With PBEsol, we obtain for an (010)-oriented 180° domain boundary in polar orthorhombic ZrO<sub>2</sub>, space group Pca2_1 (with the tetragonal pattern reversed and the polar layers in register, which is locally Pbca) (remark: not checked against measurements) an E<sub>b</sub> for whole-wall migration by one step, oxygen staying within its cation tetrahedron of 457.5 mJ/m² and a difference in polarization between the two sides of the wall, O staying in its cation tetrahedron of 108.8 μC/cm2.